First-principles data

Mo₂S₃Se₅Ta₂ in P3m1, trigonal, neutral Se monovacancy (V_Se) (site 1 of 5), 48-atom cell
functional: HSE06
D(E) averaged from about 0.4 eV below to about 0.4 eV above EF: 0.327 states/eV per atom

Fe₈NiPdPt₄ in Amm2, orthorhombic
functional: r2SCAN-L
D(E) averaged from about 0.4 eV below to about 0.4 eV above EF: 0.860 states/eV per atom
spin polarisation of the electronic states near the Fermi level: -21.27 %
largest atomic spin magnetic moment: 2.837 μ_B

Ag₄LiZn₄ in I4/mmm, tetragonal
functional: r2SCAN+SOC
D(E) averaged from about 0.4 eV below to about 0.4 eV above EF: 0.252 states/eV per atom

B₄MoU in Cmmm, orthorhombic, Hf incorporated on the U sublattice (Hf_U), 1 in 4
functional: r2SCAN
D(E) averaged from about 0.4 eV below to about 0.4 eV above EF: 0.470 states/eV per atom
spin polarisation of the electronic states near the Fermi level: 19.67 %
largest atomic spin magnetic moment: 1.471 μ_B

Bi₂Pd₄Sr in P4₂/mnm, tetragonal
functional: HSE06
D(E) averaged from about 0.4 eV below to about 0.4 eV above EF: 0.404 states/eV per atom

RhSn2 in I4/mcm, As substituting for Sn, 1 in 16
functional: optB88-vdW
D(E) averaged from about 0.4 eV below to about 0.4 eV above EF: 0.406 states/eV per atom

S₄Se₄TaW₃ in Cm, monoclinic, Sb incorporated on the Se sublattice (Sb_Se) (site 1 of 4), 12.5% Sb
functional: rVV10
D(E) averaged from about 0.4 eV below to about 0.4 eV above EF: 0.293 states/eV per atom

fcc copper
functional: rSCAN
D(E) averaged from about 0.4 eV below to about 0.4 eV above EF: 0.282 states/eV per atom

Fe₄Mn in R3̄m, rhombohedral, Cr incorporated on the Mn sublattice (Cr_Mn), 1 in 7
functional: r2SCAN
remark: doubtful
D(E) averaged from about 0.4 eV below to about 0.4 eV above EF: 0.740 states/eV per atom
spin polarisation of the electronic states near the Fermi level: -58.25 %
cell spin magnetic moment: 91.79 μ_B
largest atomic spin magnetic moment: 3.495 μ_B

Ge₃MoPt₂ in Pmc2₁, orthorhombic, neutral Ge monovacancy (V_Ge) (next to 2 Ge, 1 Mo and 5 Pt), 24-atom cell
functional: HSE06
D(E) averaged from about 0.4 eV below to about 0.4 eV above EF: 0.251 states/eV per atom

CSc₃Si in Pm3̄m, cubic, Pb incorporated on the Si sublattice (Pb_Si), 1 in 8
functional: WC
D(E) averaged from about 0.4 eV below to about 0.4 eV above EF: 0.434 states/eV per atom

Ba₅La₃S₈ in R3̄m, rhombohedral, Br incorporated on the S sublattice (Br_S) (next to 4 Ba and 2 La), 1 in 16
functional: HSE06
D(E) averaged from about 0.4 eV below to about 0.4 eV above EF: 0.317 states/eV per atom

Ag4Cu3 in R-3m, neutral Ag vacancy (next to 12 Ag), 28-atom cell
functional: r2SCAN
D(E) averaged from about 0.4 eV below to about 0.4 eV above EF: 0.266 states/eV per atom

Co₇Hf₄Si₆ in Im3̄m, cubic, Al incorporated on the Co sublattice (Al_Co) (6-fold site), 1 in 14
functional: HSE06
D(E) averaged from about 0.4 eV below to about 0.4 eV above EF: 0.396 states/eV per atom

Pd8As2P in P-1, neutral Pd vacancy (11-fold site), 33-atom cell
functional: r2SCAN
D(E) averaged from about 0.4 eV below to about 0.4 eV above EF: 0.345 states/eV per atom

Ca₂Ga₄InZn₃ in C222, orthorhombic
functional: HSEsol
D(E) averaged from about 0.4 eV below to about 0.4 eV above EF: 0.261 states/eV per atom

Ir₂MgTa in P4/mmm, tetragonal, neutral Ta-on-Mg antisite (Ta_Mg), 32-atom cell
functional: r2SCAN
D(E) averaged from about 0.4 eV below to about 0.4 eV above EF: 0.533 states/eV per atom

N₄ScZr₄ in I4/m, tetragonal, P incorporated on the N sublattice (P_N), 1 in 16
functional: PBEsol
D(E) averaged from about 0.4 eV below to about 0.4 eV above EF: 0.367 states/eV per atom

AlBa₄GaO₂Sr₂ in I4/mmm, tetragonal
functional: PBEsol
D(E) averaged from about 0.4 eV below to about 0.4 eV above EF: 0.675 states/eV per atom
polycrystalline shear modulus in the Voigt-Reuss-Hill approximation: 22.04 GPa
VRH-averaged elastic modulus E: 55.47 GPa
frequency of the highest optical mode at Γ in the computed cell: 337.4 1/cm
ν_VRH: 0.258
longitudinal sound velocity vl (polycrystalline): 3.747 km s⁻¹

Cr4ZnC2P in P-6m2, In substituting for Zn, 1 in 4
functional: PBEsol
D(E) averaged from about 0.4 eV below to about 0.4 eV above EF: 0.905 states/eV per atom
cell spin magnetic moment: 0.003 μ_B
largest atomic spin magnetic moment: 0.289 μ_B

Rh₂ScZr in P4/mmm, tetragonal, Nb incorporated on the Sc sublattice (Nb_Sc), 1 in 8
functional: r2SCAN
D(E) averaged from about 0.4 eV below to about 0.4 eV above EF: 0.663 states/eV per atom

V4C2PS in P-6m2, neutral V vacancy (site 1 of 2), 32-atom cell
functional: HSE06
D(E) averaged from about 0.4 eV below to about 0.4 eV above EF: 0.359 states/eV per atom

As₂GaPd₇ in I4/mmm, tetragonal
functional: r2SCAN+rVV10
D(E) averaged from about 0.4 eV below to about 0.4 eV above EF: 0.356 states/eV per atom

ZrMo2SiC4 in P3m1
functional: PBEsol
D(E) averaged from about 0.4 eV below to about 0.4 eV above EF: 0.384 states/eV per atom

AuSrZn₃ in I4mm, tetragonal, neutral B interstitial defect (Bᵢ), 25-atom cell
functional: HSE06
D(E) averaged from about 0.4 eV below to about 0.4 eV above EF: 0.394 states/eV per atom

In₂S₄Sc in Imma, orthorhombic, neutral Cu interstitial defect (Cuᵢ), 28-atom cell
functional: OFR2
D(E) averaged from about 0.4 eV below to about 0.4 eV above EF: 0.281 states/eV per atom

AsC₂PTiV₃ in Cm, monoclinic
functional: r2SCAN
remark: doubtful: the average over energy may be far from the value at the Fermi level itself, and can even change the other way
D(E) averaged from about 0.4 eV below to about 0.4 eV above EF: 0.392 states/eV per atom

Ba₄Ca₅ in I4/mmm, tetragonal, neutral Ca monovacancy (V_Ca) (next to 6 Ba and 6 Ca), 27-atom cell
functional: r2SCAN+D4
D(E) averaged from about 0.4 eV below to about 0.4 eV above EF: 1.419 states/eV per atom

NbScSi in P4/nmm, tetragonal, neutral Sc monovacancy (V_Sc), 24-atom cell
functional: BEEF-vdW
D(E) averaged from about 0.4 eV below to about 0.4 eV above EF: 0.728 states/eV per atom

CaO₄Ti₂ in Cmcm, orthorhombic, Ag incorporated on the Ca sublattice (Ag_Ca), 1 in 6
functional: LDA
D(E) averaged from about 0.4 eV below to about 0.4 eV above EF: 0.417 states/eV per atom

HfPt6Cu in P4/mmm
functional: HSE03
D(E) averaged from about 0.4 eV below to about 0.4 eV above EF: 0.648 states/eV per atom

AlGa₂La₄ in R3̄m, rhombohedral, Tl incorporated on the Ga sublattice (Tl_Ga), 1 in 8
functional: TASK
D(E) averaged from about 0.4 eV below to about 0.4 eV above EF: 0.760 states/eV per atom